Calculated properties

magnesium tin phosphide (MgSnP₂) (space group I4̄2d), (103) surface plane; r²SCAN+rVV10; surface energy: 0.97 J/m²
cesium nickel oxide (Cs₃NiO₃) (space group P2₁/c); r²SCAN+U; volume: 23.4 Å³ per atom
SrCo₂Al₉ intermetallic (space group I4₁/amd); r2SCAN; energy of formation: -0.31 eV per atom
cubic gallium mononitride; HISS; calculated band gap by HISS: 3.86 eV; calculated excess of the least direct gap over the band gap by HISS: 0.00 eV [experiment: band gap 3.3 eV (cubic)]